formula	case	theory	remark	result
melt-quenched amorphous InGaZnO$_{4}$ (quench rate 3 K/ps)	In atom (bonded to 6 O; to 5 O without the defect; 2.70 Å from the defect) at interstitial H (charge +1; as a hydroxyl; nearest metals Zn at 2.4 Å, In at 2.6 Å, In at 2.7 Å, Zn at 2.9 Å and Zn at 3.0 Å)	HSE06 on r²SCAN geometries	such values missed their lab check, which had only other elements; a learned potential made the glass; the sign means little, as η is near 1	quadrupole coupling C_Q of ¹¹⁵In -138 MHz
amorphous mixed oxide of indium, gallium and zinc in the atomic proportions 4:1:1	In atom (with a share of the trapped electrons; neighbours O at 2.15, 2.20, 2.26, 2.37 and 2.51 Å; nearest metal Ga at 2.81 Å; 1.71 Å from the defect) at an O vacancy holding one H (charge -1; as H on metal; the missing O was bonded to 3 In and 1 Zn; nearest metals Ga at 1.7 Å, In at 1.7 Å, In at 2.5 Å, In at 2.9 Å and Zn at 3.2 Å)	r²SCAN	such values missed their lab check, which had only other elements; a learned potential made the glass; metals trap two of the electrons, and in HSE06 such forms are almost never as stable as charge +1	quadrupole coupling C_Q of ¹¹⁵In -190 MHz; field-gradient asymmetry η 0.32
a-InZnO (In:Zn = 2:1)	In atom (bonded to 5 O; to 6 O without the defect; 2.59 Å from the defect) at an O vacancy holding two H (charge +2; as one H on metal and a hydroxyl; the missing O was bonded to 4 In; nearest metals In at 2.1 Å, In at 2.2 Å, In at 2.7 Å, In at 3.1 Å and In at 3.5 Å)	r²SCAN	such values missed their lab check, which had only other elements; a learned potential made the glass; the sign means little, as η is near 1	quadrupole coupling C_Q of ¹¹⁵In -160 MHz; field-gradient asymmetry η 0.92
amorphous mixed oxide of indium, gallium and zinc in the atomic proportions 10:1:1	In atom (with a share of the trapped electrons; neighbours O at 2.07, 2.13 and 2.13 Å; H at 2.34 Å; nearest metal In at 2.97 Å; 1.66 Å from the defect) at an O vacancy holding one H (charge -1; as H on metal; the missing O was bonded to 3 In and 1 Zn; nearest metals In at 1.7 Å, In at 2.0 Å, In at 2.3 Å, In at 3.5 Å and In at 3.9 Å)	HSE06 on r²SCAN geometries	such values missed their lab check, which had only other elements; a learned potential made the glass; it may ionize in a larger cell; metals trap two of the electrons, and in HSE06 such forms are almost never as stable as charge +1; the sign means little, as η is near 1	quadrupole coupling C_Q of ¹¹⁵In 219 MHz; field-gradient asymmetry η 0.89
amorphous In2O3	In atom (bonded to 5 O; 2.61 Å from the defect) at interstitial H (charge +1; as a hydroxyl; nearest metals In at 2.6 Å, In at 2.6 Å, In at 2.8 Å, In at 2.8 Å and In at 3.5 Å)	HSE06 on r²SCAN geometries	such values missed their lab check, which had only other elements; a learned potential made the glass; the sign means little, as η is near 1	quadrupole coupling C_Q of ¹¹⁵In -276 MHz